Simulation summary

Hf2PdSb3 (P-4m2) / r²SCAN / energy below which phonons contribute half of the electrical resistivity at 77 K: 10 meV
BiSc3Te2 (I4/mmm) / r²SCAN / energy below which phonons contribute half of the electrical resistivity at 77 K: 10 meV
ZrSn2 (Fddd) / PBEsol + spin-orbit coupling / energy below which phonons contribute half of the electrical resistivity at 77 K: 13 meV
Mg6In2N (Fm-3m) / r²SCAN / energy below which phonons contribute half of the electrical resistivity at 77 K: 10 meV